Simulation summary

Compound	Space group	Method	Remark	Static dielectric constant	expt.
CrThS3	Pnma	r2SCAN and HSE06	-	20.8	-
hexagonal La₂OSeF₂	P6₃/m	r2SCAN	-	15.5	-
rhombohedral AgNi₂RuO₆	R3	r2SCAN+U and HSE06	-	27.7	-
monoclinic Cd₅(BO₃)₃F	Cm	r2SCAN	-	12.2	-
CoC6O2N6H8	C2/m	r2SCAN+rVV10 and HSE06	has imaginary modes	3.9	-
tetragonal Ba₂HfMoO₆	I4/mmm	r2SCAN+U and HSE06	-	29.4	-
orthorhombic TbBS₃	Pna2₁	r2SCAN	-	13.2	-
InGa3N4	Cm	r2SCAN	-	10.9	-
monoclinic aluminium niobate	-	r2SCAN	-	12.4	static permittivity = 12 (ceramic, microwave frequency)
CH3LaO7S	P43	r2SCAN and r2SCAN+rVV10	-	8.4	-
black dioptase (copper metasilicate)	R3̄	PBEsol+U	-	4.4	-
tetragonal Sr₂CuSi₂O₇	P4̄2₁m	r2SCAN and HSE06	-	8.7	-
orthorhombic potassium pentafluoroantimonate(III)	Cmcm	r2SCAN	has imaginary modes	7.5	-
tetragonal manganese borohydride	P4̄n2	r2SCAN and HSE06	-	4.9	-
tetragonal Sm₂O₂Te	I4/mmm	r2SCAN	-	20.6	-
rhombohedral SnGeTe₂	R3m	r2SCAN and r2SCAN+rVV10	-	27.5	-